With DD-RSH-CAM with spin-orbit coupling, we obtain for RbICl<sub>4</sub> (C2/c) a calculated difference between the lowest direct and fundamental band gaps (E<sub>dir</sub> − E<sub>g</sub>) in DD-RSH-CAM of 0.03 eV. Calculations on YCsI<sub>3</sub> (P6<sub>3</sub>/mmc) with r2SCAN+rVV10 yield a net magnetization of 0.0 μ_B/atom. Calculations on LaNiAsH (P4/nmm) with r2SCAN meta-GGA yield a r2SCAN plasma frequency of 3.40 eV, a r2SCAN square-wire resistivity ρ (w = 8 nm, T = 300 K) of 119.5 micro-ohm cm, an electrical resistivity due to phonon scattering at 77 K, calculated with Ziman's formula and the r2SCAN functional of 25.04 micro-ohm cm, a temperature coefficient of resistivity (TCR) due to electron-phonon scattering at 300 K of 0.35 % per K, a τ<sub>Drude</sub> (300 K, r2SCAN) of 3.6 fs and a resistivity anisotropy ρ<sub>max</sub>/ρ<sub>min</sub> (r2SCAN) of 1.26. Calculations on ZrNb6 (I4/mmm) with r2SCAN meta-GGA yield a mean atomic volume of 19 Å³/atom. Calculations on NiCa<sub>6</sub>O<sub>8</sub> (Fm-3m) with r2SCAN meta-GGA yield a mean atomic volume of 14 Å³/atom. Calculations on SnSr<sub>3</sub>S<sub>4</sub> (R3m) with r2SCAN+rVV10 yield an electron density-of-states effective mass of 0.96 m_e, an effective electron mass m<sub>n</sub>* in the direction of lowest mass of 0.45 m_e, an electron effective mass in the heaviest direction of 0.46 m_e, a CB to CB+1 separation ΔE at the CBM k-point of 0.08 eV, a m*<sub>DOS</sub>,h of 0.21 m_e and a lowest hole effective mass in any crystal direction of 0.19 m_e. As measured, GaLaO3 (orthorhombic perovskite, Pnma) has a band gap of 4.4 eV. With HSE06 hybrid DFT, we obtain for rhombohedral GaLaO<sub>3</sub> a calculated band gap of 5.5 eV. Calculations on Cs8Hf4AsF21 (C2/m) with r2SCAN meta-GGA yield a net magnetization of 0.0 μ_B/atom. With r2SCAN+rVV10, we obtain for sylvanite AuAgTe<sub>4</sub> an energy width of the hyperbolic regime of 0.00 eV, a C* of 5, a color coordinate L* of 79, a red–green coordinate a* of -3, a b* (yellowness/blueness) of 4 and a solar absorptance of a flat surface of 45 %. With HSE06 hybrid DFT, we obtain for WRbOCl<sub>5</sub> (P1) a calculated minimum direct band gap of 2.50 eV. With PBEsol, fully quasi-harmonic, we obtain for Hf3BN (R-3m) a fully quasi-harmonic average linear thermal expansivity at 300 K using the PBEsol functional of 6.2 ppm/°C. With an optimally tuned hybrid (PBE-based, with a spin-orbit correction), we obtain for BaI<sub>2</sub> (R3m) a calculated difference between the minimum direct gap and the fundamental gap with the optimally tuned hybrid functional of 0.33 eV. With r2SCAN meta-GGA, we obtain for Zr<sub>5</sub>GeSb<sub>3</sub> (P6<sub>3</sub>/mcm) a mean atomic volume of 21 Å³/atom. With r2SCAN meta-GGA, we obtain for Cu8P4H (Pm-3m) a mean atomic volume of 13 Å³/atom. Calculations on Zr3Ga2 (P4/mbm) with r2SCAN meta-GGA yield a mass density of 6.86 g cm⁻³, an energy relative to competing phases of -10 meV per atom, a cohesive energy per atom of 5.17 eV/atom and a density of states at the Fermi level of 0.66 per eV per atom. With r2SCAN meta-GGA, we obtain for BeScAs (P6<sub>3</sub>/mmc) a mean atomic volume of 15 Å³/atom.